DFT results

- Ac2NiO4 in I4/mmm, ion: O, by: vacancy, directions: 3: a search for hops corrected in HSE06 (with a learned potential, which alone relaxed some or all structures) (remark: here with no correction for the supercell's size) O vacancy migration barrier for 3D diffusion (HSE06) 0.93 eV
- Li2YAlO4 in I-42m, ion: O, by: vacancy, directions: 3: HSE06 (on a learned potential's structures, which DFT didn't relax again where its forces were small, with any size correction from that potential's own relaxations, and in HSE06's lattice) (remark: here with no correction for the supercell's size) O vacancy migration barrier for 3D diffusion (HSE06) 0.87 eV
- Pb4HfTi3O12 in R3m, ion: O, by: vacancy, directions: 3: HSE06 (on a learned potential's structures, which DFT didn't relax again where its forces were small, with any size correction from that potential's own relaxations, and in HSE06's lattice) O vacancy migration barrier for 3D diffusion (HSE06) 0.45 eV
- LiNbO3-type ZnTiO3 in R3c, ion: O, by: vacancy, directions: 3: HSE06 (on a learned potential's structures, which DFT didn't relax again where its forces were small, with any size correction from that potential's own relaxations, and in HSE06's lattice) O vacancy migration barrier for 3D diffusion (HSE06) 0.95 eV
- Tl3YO6 in Ia-3, ion: O, by: vacancy, directions: 3: a search for hops corrected in HSE06 (with a learned potential, which alone relaxed some or all structures) (remark: here with no correction for the supercell's size) O vacancy migration barrier for 3D diffusion (HSE06) 0.76 eV
- Zn2Mn3O8 in P63mc: HSE06 (on a learned potential's structures, which DFT didn't relax again where its forces were small, with any size correction from that potential's own relaxations, and in HSE06's lattice) O vacancy migration barrier for 3D diffusion (HSE06) 2.25 eV
- CdTiO3 in R3c, ion: O, by: vacancy, directions: 3: a search for hops corrected in HSE06 (with a learned potential, which alone relaxed some or all structures) (remark: here with no correction for the supercell's size) O vacancy migration barrier for 3D diffusion (HSE06) 0.35 eV
- MgNi2O4 in I41/amd: HSE06 (on a learned potential's structures, which DFT didn't relax again where its forces were small, with any size correction from that potential's own relaxations, and in HSE06's lattice) (remark: here with no correction for the supercell's size) O vacancy migration barrier for 3D diffusion (HSE06) 1.51 eV
- rhombohedral LaGaO3, ion: O, by: vacancy, directions: 3: a search for hops corrected in HSE06 (with a learned potential, which alone relaxed some or all structures) O vacancy migration barrier for 3D diffusion (HSE06) 0.27 eV
- Al4V2O9 in P-3c1: HSE06 (on a learned potential's structures, which DFT didn't relax again where its forces were small, with any size correction from that potential's own relaxations, and in HSE06's lattice) (remark: here with no correction for the supercell's size) O vacancy migration barrier for 3D diffusion (HSE06) 1.65 eV